Task: estimate the GGA-PBEsol result for YScNb2O8 [P2] (+0.75% biaxial strain in the (001) plane).
Answer: electron effective mass 2.37 electron masses

Task: estimate the GGA-PBEsol result for BaHfN2 [R3m].
Answer: electron effective mass 0.37 electron masses

Q: What does GGA-PBEsol give for willemite-II silicon nitride [I-43d] (+3% uniaxial strain along [001]) (remark: doubtful)?
A: The electron effective mass is 0.58 electron masses.
Experimentally, Si3N4 (amorphous) has an electron mass of 0.5 m_e (film, approximate value).

Task: estimate the r²SCAN result for BaCaTi2O6 [P4/mmm] (+0.5% uniaxial strain along [110]).
Answer: electron effective mass 0.62 electron masses